Calculated properties

1. Ba2Na3B6O12F (P63/m): r2SCAN shifted to the HSE06 gap zero-frequency electronic refractive index 1.59, electronic contribution to the dielectric constant 2.54, index of refraction at 589 nm 1.61, optical anisotropy Δn in the long-wavelength limit 0.075, birefringence (λ = 589 nm) 0.078, νd 70
2. TcSm6O12 (R-3): r2SCAN shifted to the HSE06 gap zero-frequency electronic refractive index 2.19, electronic contribution to the dielectric constant 4.79, index of refraction at 589 nm 2.27, optical anisotropy Δn in the long-wavelength limit 0.059, birefringence (λ = 589 nm) 0.050, absorption threshold for vertical transitions at α = 1 μm⁻¹ 1.69 eV
3. C19H19FeN (P21): r2SCAN+rVV10 shifted to the HSE06 gap zero-frequency electronic refractive index 1.76, electronic contribution to the dielectric constant 3.11, index of refraction at 589 nm 1.80, optical anisotropy Δn in the long-wavelength limit 0.119, birefringence (λ = 589 nm) 0.136, νd 32
4. BiAc2K3S6 (C2/m): r2SCAN+rVV10 shifted to the HSE06 gap zero-frequency electronic refractive index 2.27, electronic contribution to the dielectric constant 5.15, index of refraction at 589 nm 2.40, optical anisotropy Δn in the long-wavelength limit 0.129, birefringence (λ = 589 nm) 0.163, νd 13
5. Rb3TlZn2F8 (P-3m1): r2SCAN shifted to the HSE06 gap zero-frequency electronic refractive index 1.51, electronic contribution to the dielectric constant 2.29, index of refraction at 589 nm 1.53, optical anisotropy Δn in the long-wavelength limit 0.011, birefringence (λ = 589 nm) 0.009, νd 39
6. NH4NaNi3(P2O7)2·2H2O (C2/c): r2SCAN+U shifted to the HSE06 gap zero-frequency electronic refractive index 1.61, electronic contribution to the dielectric constant 2.58, index of refraction at 589 nm 1.62, optical anisotropy Δn in the long-wavelength limit 0.007, birefringence (λ = 589 nm) 0.007, νd 70
7. MoO3 (Pc): r2SCAN+rVV10 shifted to the HSE06 gap zero-frequency electronic refractive index 2.39, electronic contribution to the dielectric constant 5.73, index of refraction at 589 nm 2.51, optical anisotropy Δn in the long-wavelength limit 0.302, birefringence (λ = 589 nm) 0.349, νd 16 [experiment: MoO3 (Pnma): refractive index 2.3, electronic permittivity 5.7]
8. CeI2Br6 (C2/c): r2SCAN+rVV10 shifted to the HSE06 gap zero-frequency electronic refractive index 2.23, electronic contribution to the dielectric constant 4.96, index of refraction at 589 nm 2.24, optical anisotropy Δn in the long-wavelength limit 0.339, birefringence (λ = 589 nm) 0.475, absorption threshold for vertical transitions at α = 1 μm⁻¹ 1.18 eV
9. KGdMgTe3 (Cmcm): r2SCAN+rVV10 shifted to the HSE06 gap zero-frequency electronic refractive index 2.47, electronic contribution to the dielectric constant 6.10, index of refraction at 589 nm 2.74, optical anisotropy Δn in the long-wavelength limit 0.132, birefringence (λ = 589 nm) 0.253, absorption threshold for vertical transitions at α = 1 μm⁻¹ 2.54 eV
10. FeErO3 (Pnma): r2SCAN+U shifted to the HSE06 gap zero-frequency electronic refractive index 2.17, electronic contribution to the dielectric constant 4.70, index of refraction at 589 nm 2.25, optical anisotropy Δn in the long-wavelength limit 0.052, birefringence (λ = 589 nm) 0.060, νd 19
11. H3OAsF6 (P-1): r2SCAN+rVV10 shifted to the HSE06 gap zero-frequency electronic refractive index 1.43, electronic contribution to the dielectric constant 2.05, index of refraction at 589 nm 1.44, optical anisotropy Δn in the long-wavelength limit 0.025, birefringence (λ = 589 nm) 0.025, νd 110
12. CaCsP3O9 (Pnma): r2SCAN shifted to the HSE06 gap zero-frequency electronic refractive index 1.52, electronic contribution to the dielectric constant 2.30, index of refraction at 589 nm 1.53, optical anisotropy Δn in the long-wavelength limit 0.021, birefringence (λ = 589 nm) 0.022, νd 78